Calculated properties

Crystal, Symmetry, Functional, Remark, Result
TlGaCu2S4, I-42m, MVS, -, hole eff. mass (directional harmonic avg.) 0.300 m₀
ordered Sn0.1Ge0.1Si0.8, Cm, WC, doubtful: the gap is so narrow that the bands may be inverted, hole eff. mass (directional harmonic avg.) 0.196 m₀
SnSrTe2, R-3m, PBEsol, -, hole eff. mass (directional harmonic avg.) 0.304 m₀; shear modulus (VRH average) 22.81 GPa; VRH-averaged elastic modulus E 57.62 GPa; second-order elastic constant C11 67.80 GPa; second-order elastic constant C12 18.81 GPa
ZnN2F2, C2/m, vdW-DF2, doubtful, hole eff. mass (directional harmonic avg.) 4.613 m₀